{"formula": "gaseous Te(NH2)(OtBu)", "case": "name: amido(tert-butoxo)tellurium", "xc": "ωB97X-D3(BJ)", "Hirshfeld charge on the Te atom [e]": 0.26, "Hirshfeld charge on the amido ligand [e]": -0.08, "Hirshfeld charge on the tert-butoxo ligand [e]": -0.18}